PtGeS in Pca21; PBEsol; a-axis lattice constant: 5.860 Å; unit-cell edge length b: 5.891 Å; unit cell dimension c: 5.835 Å; mass density: 9.883 g cm⁻³; average nearest-neighbor distance ⟨d_NN⟩: 2.372 Å; shortest interatomic distance: 2.338 Å
ordered Mg0.25Zn0.75Te in Amm2, Cu replacing Zn (site 2 of 2), on 1 of 12 sublattice sites; r²SCAN; a-axis lattice constant: 4.370 Å; unit-cell edge length b: 8.696 Å; unit cell dimension c: 12.46 Å; average of the 4 shortest interatomic distances from the doping site: 2.607 Å; change in cell volume per atom: -0.849 %